First-principles data

* α-quartz SiO₂(0001) surface with 9.7 geminal OH groups per nm², etch step (*O)2SiCl2 + HCl(g) → (*O)SiCl3 + *OH (HCl breaking the Si-O back bond), computational cell spanning 1.44 nm² in the surface plane: r²SCAN+rVV10 (remark: charges from the smooth valence density) total Bader charge of the atoms that came from the gas (with the products adsorbed) -0.04 e
* Ta-site-substituted KTaO₃ in the perovskite structure (4 Nb per 8 f.u.), single SQS, fully relaxed, space group Cc, pseudocubic a ≤ b ≤ c: LDA (remark: not checked against measurements; includes local shifts around the defects) mean polar displacement of Ta along a 0.028 Å, mean polar displacement of Ta along b 0.026 Å, mean polar displacement of Ta along c 0.026 Å
* Si(100)-(2×1):Cl with one Cl per dimer atom, etch step (*O)2(*SiCl)SiCl + Cl2(g) → (*O)2SiCl2 + *SiCl2 (Cl2 breaking the Si-Si dimer bond; O inserted in two of its back bonds), computational cell spanning 1.18 nm² in the surface plane: r²SCAN+rVV10 Si-Cl distance at the transition state (a bond that the reaction forms, shorter of two) 2.80 Å, Si-Cl distance at the transition state (a bond that the reaction forms, longer of two) 4.28 Å, Cl-Cl distance at the transition state (a bond that the reaction breaks) 2.12 Å, Si-Si distance at the transition state (a bond that the reaction breaks) 2.62 Å
* aqueous GeH₂(SiH₃)-SiH₃ + F⁻ reaction (Ge–Si cleavage, SiGe cluster model), cluster-continuum, 1 added explicit waters, etchant at 1 M, direct pathway without adduct intermediate: ωB97M-V/SMD//B3LYP-D4 (remark: this method missed its lab check; the change with temperature is unreliable; with so few waters the barrier may be far off; ωB97M-V's barriers for Ge and SiGe are far above those from measured etch rates) Gibbs energy barrier at 80 °C (largest rise from the reactants or any minimum reached first) 141.3 kJ/mol, log10 of the Eyring rate per bond in s⁻¹ (80 °C, 1 mol/L of etchant) -8.0
* O vacancy near the interface of nitrided SiO2 on 4H-SiC(11-20), interface 1, depth 4.6 Å into a-SiO₂, 2 silicon neighbors: r2SCAN (remark: one site in one model; the same calculation in HSE06 missed its lab check) effective correlation energy U (charge +1) -2.20 eV
* a-Si₂N₂O (1.7 NH₂ nm⁻², 3.4 OH nm⁻², 3.4 NH nm⁻²), etch step (*NH)2(*O)Si(OH) + HF(g) + H2O(g) → (*NH)2(*O)SiF + H2O(g) + H2O(g) (HF replacing OH, with H2O as the proton's relay), Si site, starting coordination 2 O (1.62, 1.66 Å) + 2 N (1.70, 1.73 Å), rupture of the 1.62 Å bond, lateral cell area 1.18 nm²: r²SCAN+rVV10 (remark: its edge-sharing tetrahedra may be unusually reactive; one patch of a glass that a learned potential made; one site of one small amorphous model; the surface is metastable, as it has a lower form) zero-point correction to the reaction energy (from the separated reactants to the separated products) 0.01 eV
* loss of one H atom from adsorbed SiH₂I₂ to the Si/Ti-terminated Ti₅Si₃(0001) surface, leaving SiHI₂* and H*: harmonic transition-state theory on r²SCAN+rVV10//rev-vdW-DF2 (remark: the same calculation in rev-vdW-DF2 missed its lab check on barriers; run without spin, with rev-vdW-DF2's change with spin added; the program warned about an electronic state; an adsorbate has partly split; the barrier may be too low, as DFT didn't follow the whole path; it probably has a faster way to split) log10 of the forward rate constant in s⁻¹ (200 °C) 8.5, log10 of the forward rate constant in s⁻¹ (300 °C) 9.3, log10 of the forward rate constant in s⁻¹ (400 °C) 9.8
* (0001)-oriented wurtzite Al₀.₈₆Sc₀.₁₄N between shorted (111)-oriented nickel electrodes, 8 cation monolayers (ML), ordered zigzag-chain arrangement of the rarer cation, fcc Ni lattice-matched to the film by strain, ideal abrupt interfaces, one domain, at the tail-of-P interface: r²SCAN+rVV10 (remark: not checked against measurements) areal density of contacts from the film's Sc to the electrode's Ni 6.6 per nm², shortest length of contacts from the film's Sc to the electrode's Ni 2.60 Å, mean length of contacts from the film's Sc to the electrode's Ni 2.91 Å
* elementary step Ni(CH₃)Cl* + H* → NiCl* + CH₄* on Ni(111): harmonic transition-state theory on rev-vdW-DF2 (remark: this method missed its lab check on barriers; the saddle is only one stage's, and another may be higher; DFT didn't follow the whole path) log10 of the forward rate constant in s⁻¹ (200 °C, per site at unit coverages) 7.2, log10 of the forward rate constant in s⁻¹ (300 °C, per site at unit coverages) 8.4, log10 of the forward rate constant in s⁻¹ (400 °C, per site at unit coverages) 9.2, log10 of the backward rate constant in s⁻¹ (300 °C, per site at unit coverages) 8.9
* amorphous In-Ga oxide (In:Ga = 1:2), Ga atom (bonded to 4 O; 2.30 Å from the defect) at an O vacancy holding two H (charge 0; as two H on metals; the missing O was bonded to 2 In and 1 Ga; nearest metals Ga at 1.9 Å, Ga at 2.7 Å, In at 2.9 Å, Ga at 3.2 Å and In at 3.3 Å): LAK on r²SCAN geometries (remark: such values missed their lab check; a learned potential made the glass) quadrupole coupling C_Q of ⁷¹Ga 21.0 MHz
* first transition state in the aqueous cleavage of the Ge-Ge bond of GeH-Ge at a corner of a ten-atom cage cut from germanium and capped with H, as on a (111) face (a cluster model of germanium) by HF, 3 further explicit waters, etchant at 1 mol/L, dissociative path; at this point: Ge-Ge breaks and H transfer: B3LYP-D4/C-PCM Ge-Ge distance (bond to the leaving group) 2.724 Å, magnitude of the imaginary frequency 1058 cm-1
* 4H-SiC (P6₃mc, hexagonal), complex formed by a vanadium-for-Si substitution and F in an interstitial position, 4H host, defect of charge +2 at the Si site having 4 C atoms between 1.88 and 1.89 Å away: r2SCAN (remark: such values missed their lab check) initial-state C 1s binding-energy shift from the perfect crystal (one atom 2.0 Å from the defect's centre, the lower in value of 2 sorts there) 1.07 eV, initial-state C 1s binding-energy shift from the perfect crystal (mean over 2 atoms 2.0 Å from the defect's centre, the higher in value of 2 sorts there) 1.15 eV, initial-state C 1s binding-energy shift from the perfect crystal (one atom 2.4 Å from the defect's centre) 2.49 eV, initial-state C 1s binding-energy shift from the perfect crystal (one atom 3.0 Å from the defect's centre) 2.32 eV, initial-state Si 2p binding-energy shift from the perfect crystal (mean over 2 atoms 3.0 Å from the defect's centre) 0.79 eV, initial-state Si 2p binding-energy shift from the perfect crystal (mean over 2 atoms 3.2 Å from the defect's centre, the lower in value of 2 sorts there) 1.02 eV
* the reaction SiH3CH3* → CH3* + SiH3* on Co/Si-terminated CoSi(100) precovered with 2.6 acac per nm², 1.56 nm² cell, acac: acetylacetonate: RPBE//rev-vdW-DF2 (remark: no saddle, and the path may rise further) energy of the proposed path's top above the separately adsorbed products 0.22 eV, energy of the proposed path's top relative to the gas-phase reactant 1.64 eV
* HfSiO₄ (I4₁/amd, tetragonal), B_Si–N_O pair, charge +3, spin 1/2, about C1 symmetry, nucleus: B with 4 O at 1.41 to 1.62 Å, part of the defect, 2.82 Å from the atom with the most spin: r²SCAN on HSE06 geometries (remark: in a test radical the isotropic part was over 25% off the all-electron value) isotropic ¹¹B hyperfine coupling a 0.52 MHz, axial ¹¹B hyperfine coupling b (A∥ = a + 2b) 0.95 MHz
* Ru (P6₃/mmc, hexagonal), ordered alloy with Zr on 1 of 16 Ru sites, modeled as electrically neutral Ru₁₅Zr in a P6̄m2 cell: r2SCAN mean lattice constant a (of the host's cell) 2.726 Å, mean lattice constant c (of the host's cell) 4.325 Å
* gaseous Ir(C2H5)(CO)4: ωB97X-D3(BJ) dipole moment 0.35 D